Relaxed structures from a DFT study of the reaction O-H* + SnMe4 → O-SnMe3* + CH4 (first ligand exchange) on hydroxylated α-Al2O3(0001), with 15.3 bridging OH per nm²

They can include metastable forms, forms that only their symmetry keeps from distorting, and reference structures, such as a clean host or a free molecule. Many lattices were held, and may come from another functional. Learned potentials proposed many of the starting structures, and made any amorphous part.

A slab (49 Al, 3 C, 29 H, 84 O and 1 Sn atoms), relaxed in r2SCAN+rVV10 with the first 35 atoms held:
166
Lattice="12.5758 0 0 -6.2879 10.891 0 0 0 25" pbc="T T F"
Al 0.001 0 6
Al 8.085 1.556 6
Al 3.594 3.112 6
Al -0.897 4.668 6
Al 7.187 6.224 6
Al 2.696 7.78 6
Al -1.796 9.335 6
O 11.002 0.59 6.137
O 1.299 1.069 6.137
O 3.871 1.453 6.137
O 6.511 2.146 6.137
O 9.383 2.625 6.137
O -0.621 3.009 6.137
O 2.019 3.702 6.137
O 4.892 4.181 6.137
O 7.464 4.565 6.137
O -2.472 5.258 6.137
O 0.401 5.737 6.137
O 2.972 6.121 6.137
O 5.612 6.814 6.137
O -4.091 7.293 6.137
O -1.519 7.677 6.137
O 1.121 8.369 6.137
O 3.994 8.848 6.137
O 6.565 9.233 6.137
O -3.37 9.925 6.137
O -0.498 10.404 6.137
O 2.074 10.789 6.137
Al 5.391 1.038 7.002
Al 0.899 2.594 7.002
Al 8.984 4.149 7.002
Al 4.492 5.705 7.002
Al 0.001 7.261 7.002
Al -4.491 8.817 7.002
Al 3.594 10.373 7.002
Al 2.696 0.52 7.278
Al 10.78 2.075 7.278
Al 6.288 3.631 7.278
Al 1.798 5.187 7.28
Al -2.694 6.742 7.278
Al 5.39 8.298 7.279
Al 0.899 9.854 7.278
O 4.277 0.066 8.277
O 6.788 0.56 8.276
O 9.599 0.932 8.277
O -0.215 1.622 8.276
O 2.297 2.115 8.276
O 5.107 2.488 8.278
O 7.869 3.178 8.279
O 10.379 3.672 8.274
O 0.617 4.044 8.276
O 3.378 4.735 8.279
O 5.889 5.225 8.275
O 8.7 5.6 8.277
O -1.113 6.289 8.279
O 1.398 6.782 8.278
O 4.207 7.154 8.28
O 6.971 7.846 8.278
O -3.093 8.338 8.276
O -0.282 8.71 8.275
O 2.479 9.402 8.277
O 4.991 9.894 8.275
O -4.773 10.267 8.276
Al 0.002 0.001 9.146
Al 8.087 1.555 9.149
Al 3.593 3.112 9.15
Al -0.896 4.665 9.147
Al 7.186 6.221 9.148
Al -1.792 9.333 9.145
Al 2.695 7.781 9.154
Al 5.389 1.038 9.605
Al 0.9 2.6 9.609
Al 8.98 4.15 9.605
Al 4.485 5.705 9.609
Al 0.001 7.258 9.608
Al -4.492 8.817 9.604
Al 3.59 10.371 9.605
O -0.632 3.23 10.445
O 8.362 0.121 10.461
O 11.187 0.476 10.461
O 1.112 0.966 10.462
O 3.871 1.675 10.46
O 6.697 2.032 10.464
O 9.195 2.52 10.461
O 2.212 3.591 10.464
O 4.708 4.077 10.465
O 7.464 4.788 10.461
O -2.289 5.145 10.465
O 0.214 5.631 10.468
O 2.963 6.34 10.471
O 5.803 6.699 10.455
O 8.299 7.188 10.461
O -1.519 7.9 10.459
O 1.305 8.259 10.463
O 3.802 8.741 10.457
O 6.565 9.458 10.455
O -3.185 9.812 10.461
O -0.683 10.299 10.458
Al 2.695 0.515 11.379
Al 10.78 2.072 11.376
Al 6.292 3.628 11.381
Al 1.8 5.194 11.42
Al -2.695 6.74 11.38
Al 5.391 8.3 11.367
Al 0.904 9.849 11.38
Al 12.553 0.019 11.714
Al 8.065 1.574 11.716
Al 3.574 3.125 11.712
Al -0.919 4.685 11.709
Al 7.165 6.245 11.715
Al 2.669 7.779 11.728
Al -1.817 9.355 11.708
O 0.627 4.184 12.515
O 4.242 7.321 12.522
O 6.944 0.437 12.605
H 4.824 0.6 12.639
O 9.607 1.102 12.562
O -0.422 1.542 12.618
O 2.454 1.993 12.613
H 0.335 2.155 12.618
O 5.118 2.651 12.561
O 7.665 3.096 12.624
O -2.037 3.555 12.608
H 8.422 3.708 12.643
O 3.178 4.633 12.639
O 6.05 5.108 12.617
H 3.924 5.26 12.64
O 8.708 5.769 12.564
O -1.311 6.212 12.623
H -0.565 6.84 12.592
O 6.765 7.768 12.618
O -2.938 8.221 12.603
H 7.519 8.383 12.641
O -0.278 8.885 12.563
O 2.281 9.311 12.629
O 5.139 9.779 12.598
H 3.045 9.916 12.643
O -4.768 10.434 12.559
O -2.217 10.874 12.621
O 1.579 6.664 12.656
H 7.349 0.158 13.432
H 2.88 1.688 13.42
H -1.626 3.252 13.423
H 0.812 4.282 13.447
H 6.485 4.804 13.419
H 4.471 7.486 13.435
H -2.534 7.935 13.427
H 5.53 9.479 13.423
H 9.772 1.372 13.466
H 5.278 2.925 13.465
H 8.866 6.046 13.468
H -0.158 9.21 13.457
H -4.606 10.701 13.464
Sn 1.725 6.583 14.64
H 4.371 5.873 14.845
H -0.367 4.858 15.09
H 1.185 9.213 15.093
H 1.154 3.927 15.29
H -0.328 8.277 15.325
C 3.732 6.532 15.432
C 0.66 4.887 15.462
H 4.169 7.533 15.48
C 0.749 8.301 15.505
H 0.628 5.054 16.542
H 3.668 6.147 16.454
H 0.915 8.289 16.586
